First-principles data

When a surface Hf atom (bonded to 5 O, and to O of the adsorbate; 1.4 Å below the adsorbate-free surface's top heavy atom) beside reacted W(CO)6 (turned into C6H2NO6W (with NH2 from the slab, on Hf)) on aminated monoclinic HfO2(001) (bridging NH2: 3.8 nm⁻², bridging OH: 3.8 nm⁻²) (0.95 nm⁻² coverage) is calculated with HSE06 ΔSCF on r²SCAN+rVV10 geometries (remark: its lab check passed, but had no case like this; the surface is metastable, as it has a lower form; its calibration, in a metal, may not carry over; other products may be lower; less sure for a transition metal in a compound), the BE(Hf 4f7/2) relative to E_vac of the surface prior to adsorption (single-line experimental calibration) is 20.73 eV.